Simulation summary

PET-OMat-S (machine-learned potential) gives Si substituting for P in Ag5PS4Cl2 [Amm2] (1 in 4) a substitution energy of -1.00 eV.
MACE-MPA-0+D3(BJ) (machine-learned potential) gives Se_S in antimony sulphoiodide [Pnma, No. 62] (substituted fraction x = 1/8) a substitution energy of 0.19 eV.
SevenNet-0+D3(BJ) (machine-learned potential) gives Te_Sb (next to 1 Al and 3 In) in ordered In0.4Al0.6Sb0.4As0.6 [Cm, No. 8] (substituted fraction x = 1/6) a substitution energy of -0.40 eV.
PET-OMat-S (machine-learned potential) predicts that Ag substituting for Zn in Cd3ZnS2Se2 [P3m1] (1 in 4) has a substitution energy of 1.25 eV.
DFT (PBE) gives Zn_Ga in luzonite-type Ga0.75In0.25P (substituted fraction x = 1/12) (remark: doubtful: it includes the strain energy of another functional's geometry) a substitution energy of 0.74 eV.
PBE+D3(BJ) predicts that P_Te (site 2 of 3) in ordered GaTe0.75Se0.25 [P3m1, No. 156] (substituted fraction x = 1/12) (remark: doubtful) has a substitution energy of 0.63 eV.
PET-OMat-S (machine-learned potential) gives Sb substituting for Si in YScSi2O7 [C2] (1 in 6) a substitution energy of 6.37 eV.
BLYP gives Cl_O in magnesium monoxide [R-3m, No. 166] (1-in-16 doping, with -2.4% equibiaxial strain parallel to (111)) (remark: doubtful: it includes the strain energy of another functional's geometry) a substitution energy of 8.93 eV.
DFT (r2SCAN) predicts that Cu_Ni in NiPdGeSi [P2_1, No. 4] (substituted fraction x = 1/8) has a substitution energy of 0.94 eV.
DFT (LDA) predicts that Cd_Al (site 3 of 3) in ordered Ga0.25Al0.75As [R3m, No. 160] (substituted fraction x = 1/12) has a substitution energy of 1.55 eV.
vdW-DF2 predicts that Ge_Si in PbSiC2 [P-4m2, No. 115] (substituted fraction x = 1/8) (remark: doubtful: it includes the strain energy of another functional's geometry) has a substitution energy of 1.26 eV.
DFT (PBE) gives Hf_Ti in ordered Zr0.75Ti0.25N [Pm-3m, No. 221] (substituted fraction x = 1/4) (remark: doubtful) a substitution energy of -0.40 eV.
DFT (PBE) gives Zn_Si in AlY2Si2 [C2/m, No. 12] (substituted fraction x = 1/14) a substitution energy of 1.03 eV.
PET-OMAD-S (machine-learned potential) predicts that Cl_B in Ru3LaB2 [P6/mmm, No. 191] (substituted fraction x = 1/12) has a substitution energy of 1.73 eV.
MACE-MPA-0 (machine-learned potential) predicts that Cu_Pt (site 2 of 2) in PtPdS2 [Pmm2, No. 25] (substituted fraction x = 1/8) has a substitution energy of 0.60 eV.
DFT (PBE) gives Bi substituting for Si in Si2N2O [Cmc21] (1 in 12) a substitution energy of 7.06 eV.